r2SCAN gives Ti3VC4 (Pm-3m) a bulk modulus of 277 GPa. r2SCAN predicts that Ag8Ir8O27 (P-4m2) has a volumetric mass density of 9.19 g/cm^3, a formation energy with respect to competing phases of 19 meV/atom, a cohesion energy of 4.23 eV per atom and a density of states at the Fermi level of 0.65 per eV per atom. r2SCAN predicts that the (103) SrNd2Co2ThO8 surface (P4/mmm) has a surface energy γ of 1.07 J/m². r²SCAN+rVV10 predicts that Ba2Sr2ZrW3O6N6 (Cc) has an E_form of -2.09 eV per atom. r2SCAN gives the (11-1) surface of wolframite-type ScTaO4 (P2/c) a surface energy γ of 1.15 J/m². r²SCAN+U gives Mg8Ni15CrO24 (Cmm2) a V/N of 9.2 A^3/atom. r²SCAN+rVV10 gives Zr15Zn2AlSb2 (R-3m) a modulus of rigidity of 50 GPa and an E-modulus of 130 GPa. G0W0 with spin-orbit coupling gives AgAu2Sc2InO6 (C2/m) a calculated Eg of 3.00 eV. r²SCAN+rVV10 gives V_{I}^0 in Cs9Ag3Sb2I6 (R-3m) a change in net magnetic moment per vacancy of 0.62 μ_B. r2SCAN predicts that Ca3N2 (C2/m) has a V/N of 17.1 A^3/atom. RPBE gives the (010) surface of LaY5NiCuGe4 (P2/c) (remark: on (010), next to Cu, La and Y) an Ea(N2(g) dissociative adsorption, RPBE) of 0.02 eV, a RPBE activation energy for N2* dissociation of 1.35 eV and a transition-state energy ETS for dissociative adsorption of N2 with the RPBE functional of 0.02 eV. r2SCAN predicts that RbTi3TaSi6As2 (Amm2) has a V/N of 17.3 A^3/atom. PBEsol gives Pd3Se (Cmcm) a modulus of rigidity of 33 GPa and an E-modulus of 92 GPa. r2SCAN predicts that La16FeIr7O48 (P-1) has an E_form of -2.49 eV per atom. r2SCAN predicts that the (0001) surface of InZr2AsS2 (P-3m1) has a surface energy γ of 0.08 J/m². r2SCAN predicts that Zr4C3Te2 (P-3m1) has an E_form of -0.95 eV per atom.